Simulation summary

MgCaSb2 (I4/mmm)
functional: PET-OMAD-S (machine-learned potential)
ΔEf: -0.67 eV per atom

CoMnFe10 (P-1)
functional: HISS
maximum local spin moment: 3.936 μ_B

NbTaLa2N4O2 (Pm)
functional: LDA
conduction-band effective mass: 1.04 m0

Al2Hg2Y (I4/mmm)
functional: GAM
average volume per atom: 21.9 Å^3/atom